Computed values

Q: What does PBE give for the (010) CSi2N4 surface (space group No. 11) (4.1 Å film)?
A: The calculated band gap Eg is 0.73 eV.

Q: What does PBE give for IrPtCoAl3 (space group No. 99)?
A: The calculated band gap Eg is 0.00 eV.

Q: What does HSEsol give for the (010) TiSiN2O surface (space group No. 9) (8.7 Å film)?
A: The calculated band gap Eg is 3.01 eV.

Q: What does PBEsol give for a thin (0001)-oriented layer of Li5In4 (about 9 Å thick ({111} on the underlying cubic axes), with Na for the outermost Li)?
A: The calculated band gap Eg is 0.00 eV.